Compound	Symmetry	Theory	Remark	Result
Hf4ZnC2S	P-6m2	MS-PBEl	doubtful: it includes the strain energy of another functional's geometry	ΔHf -0.96 eV atom⁻¹
BiSbO4	I41/a	HISS	-	electron effective mass m* 0.67 m_e